rev-vdW-DF2 gives Mg3AgCu2 (P4/mmm) a computed energy band gap of 0.00 eV.

HISS predicts that a 2D form of rhombohedral calcium bismuth sulfide CaBi2S4 (R-3m, rhombohedral) (2L) has a computed energy band gap of 2.32 eV.

hybrid DFT (HSE06) predicts that tetragonal Ba2ClInO3(100) surface (P4/nmm, tetragonal) (6.3 Å thick film) has a computed energy band gap of 2.94 eV.

GLLB-SC gives rhombohedral SSeZn2 (R3m, rhombohedral) a computed energy band gap of 2.54 eV.